{"formula": "Hf5Sn3", "sg": "P6_3/mcm, no. 193", "case": "at the r2SCAN equilibrium geometry", "xc": "LAK", "ballistic conductance per area (across the (0001) plane) [×10¹⁵ S/m²]": 0.350, "ballistic conductance per area (across the (10-10) plane) [×10¹⁵ S/m²]": 0.221, "ballistic conductance per area (across the (11-20) plane) [×10¹⁵ S/m²]": 0.218, "ballistic conductance per area (across the (10-11) plane) [×10¹⁵ S/m²]": 0.315}
{"formula": "Al3V", "sg": "I4/mmm, no. 139", "case": "randomly distributed substitutional V on Al sites, D022 structure, 6.2 per 100 lattice sites, or 8% of the Al sites, begun with parallel moments", "xc": "PBEsol", "shortest distance from V to the nearest V [Å]": 2.31, "shortest distance from V to the nearest Al [Å]": 2.57, "shortest distance from Al to the nearest Al [Å]": 2.61}
{"formula": "low-density a-InGaZnO4 (ρ = 4.75 g/cm³)", "case": "O atom (bonded to 2 Ga and 1 Zn; 2.91 Å from the defect) at an O vacancy (charge 0; the missing O was bonded to 1 In, 1 Ga and 1 Zn; nearest metals In at 1.7 Å, Ga at 1.7 Å, Zn at 2.4 Å, Ga at 3.0 Å and Zn at 3.7 Å)", "xc": "HSE06 on r²SCAN geometries", "remark": "such values missed their lab check; a learned potential made the glass", "quadrupole coupling C_Q of ¹⁷O [MHz]": 5.09}
{"formula": "gaseous StBu⁺", "case": "singlet, rearranged, cation of: tert-butanethiyl radical", "xc": "ωB97X-D3(BJ)", "Hirshfeld charge on the S atom [e]": 0.29}
{"formula": "MoC", "sg": "P-6m2, no. 187", "case": "Cu diffusion by exchange with a vacancy, Mo-substitutional, in a pair with V_Mo, rich limits at Δμ_i = 0 or zero vacancy formation energy, whichever is reached first, without other compounds", "xc": "PBEsol on r²SCAN geometries", "remark": "the same calculation in r2SCAN missed its lab check; diffusion in real samples may be far faster", "activation energy of diffusion with equilibrium vacancies (Mo-rich) [eV]": 8.72, "activation energy of diffusion with equilibrium vacancies (C-rich) [eV]": 8.27}
{"formula": "polar orthorhombic (space group No. 29) Hf0.5Zr0.5O2 co-substituted with La (3.12% of cation sites) and Y (3.12% of cation sites) plus compensating O-site vacancies (1.56% of O sites)", "case": "zero stress, one Hf15Zr15LaYO63 SQS supercell, coherent switching path through the t-phase", "xc": "HSE06 on r²SCAN+rVV10 geometries", "remark": "not checked against measurements", "switching barrier [meV per formula unit]": 50.5}
{"formula": "rearranged form of hydroxylated hexagonal La2O3(0001), with OH, after adsorbing 6.7 HCl per nm²", "case": "removal of one surface atom as H2O(g), 1.20 nm² cell", "xc": "RPBE//r²SCAN+rVV10", "remark": "not checked against measurements; a rebuilt layer, which a real surface needn't reach; an upper bound", "removal energy (at the easiest site found, with any ligands taken from the surface) [eV]": 0.34}
{"formula": "clean Ge(100)-p(2×2) with buckled dimers", "case": "reaction SiH3Me → SiH2Me* + H* (SiH3Me = methylsilane), 1.28 nm² slab cell, gas phase at 10 Pa", "xc": "transition-state theory on r²SCAN+rVV10", "remark": "this method missed its lab check on sticking probabilities; a lower path may exist; the product can fall back, so it assumes a further step that takes 1 s", "log10 of the net rate per site in s⁻¹, ignoring competing reactions (150 °C)": -0.2, "log10 of the net rate per site in s⁻¹, ignoring competing reactions (250 °C)": 0.1, "log10 of the net rate per site in s⁻¹, ignoring competing reactions (350 °C)": 0.2, "log10 of the net rate per site in s⁻¹, ignoring competing reactions (450 °C)": -0.5}
{"formula": "bare α-Al2O3(0001)", "case": "surface O atom (bonded to 3 Al, and to Mo of the adsorbate; 0.1 Å below the adsorbate-free surface's top heavy atom; one of 2 alike) beside the adsorbed product of the step MoCl5 → MoCl4* + Cl*, coverage 0.73 per nm²", "xc": "HSE06 ΔSCF on r²SCAN+rVV10 geometries", "remark": "its lab check passed, but had no case like this; the product may have lower forms", "core-level O 1s binding energy (from the vacuum level of the adsorbate-free surface, calibrated to one measured line) [eV]": 536.00, "core-level O 1s binding-energy shift (relative to the substrate's own line) [eV]": 0.76}
{"formula": "alpha-quartz SiO2", "sg": "P3221", "case": "C on O's site next to N on O's site, charge +1, C1 symmetry, local vibrational mode: the highest of 2, mainly a stretch of N-C", "xc": "HSE06 at r²SCAN's lattice", "remark": "its lab check passed, but had no case like this", "harmonic wavenumber [cm-1]": 1458}
{"formula": "C", "sg": "Fd-3m, no. 227", "case": "substitutional Ti impurity, charge -1, spin 1/2, about D2d symmetry, nucleus: C with 4 C at 1.54 Å, 4.36 Å from the atom with the most spin, mean of 8 alike", "xc": "DD-PBE0 on HSE06 geometries", "isotropic ¹³C hyperfine coupling a [MHz]": 2.27, "axial ¹³C hyperfine coupling b (A∥ = a + 2b) [MHz]": 0.28, "net spin on the atom (in its Voronoi cell) [electrons]": 0.001}
{"formula": "HF + Ge(OH)2(OGeH3)2 reaction yielding GeH3(OH) + GeF(OH)2(OGeH3) in water", "case": "non-ionized species at 1 mol·L⁻¹ in pure water, solvent not modeled explicitly", "xc": "ωB97M-V/C-PCM//B3LYP-D4", "remark": "checked against only a few measurements", "Gibbs energy of reaction at 25 °C [kJ/mol]": -19.9}
{"formula": "the 180° domain wall on (31-40) in wurtzite SiC", "case": "an IDB* with a kink every 3½ cells, whose step moves those kinks, at +4% biaxial strain across the polar axis", "xc": "PBEsol", "remark": "not checked against measurements", "wall energy [mJ/m²]": 419.2, "barrier for the whole wall to move one step [mJ/m²]": 218.0, "change in polarization across the wall [μC/cm²]": 351.0}
{"formula": "SiO2 on Si(001) (model 2)", "case": "Si dangling bond (backed by three Si, a centre of the Pb family) near the interface, 1.2 Å into the Si from interface 2, total charge 0, reaction: Si-H + H′2 → Si-H′ + HH′", "xc": "r2SCAN", "remark": "one path at one site in one model; the reactants have a lower arrangement; the same calculation in HSE06 missed its lab check", "forward barrier [eV]": 2.36, "reaction energy (final less initial state) [eV]": -0.14}
{"formula": "amorphous indium gallium zinc oxide with an atomic ratio of In:Ga:Zn = 3:1:2", "case": "Ga atom (bonded to 4 O; 2.68 Å from the defect) at an O vacancy holding two H (charge +2; as one H on metal and a hydroxyl; the missing O was bonded to 4 In; nearest metals In at 2.0 Å, In at 2.2 Å, In at 2.3 Å, In at 2.5 Å and Ga at 3.5 Å)", "xc": "r2SCAN", "remark": "not checked against measurements; a learned potential made the glass; includes a lasting rearrangement of the glass; without the cell's charged background, about 0.2 eV higher per unit of positive charge; with the core hole its sign may differ", "initial-state Ga 1s binding-energy shift (relative to its element's mean in the defect-free film) [eV]": 0.15, "initial-state Ga 1s binding-energy shift (relative to the same atom without the defect) [eV]": -0.10}
{"formula": "the reaction Ir(cyclo[CCHCHCHCH])(C2H4)2* → Ir(C2H4)2* + cyclo[CCHCHCHCH]* on Si-terminated IrSi(011) (axes b < a < c)", "xc": "rev-vdW-DF2", "remark": "this method puts whole depositions too far uphill", "reaction energy (each species adsorbed separately) [eV]": -0.15}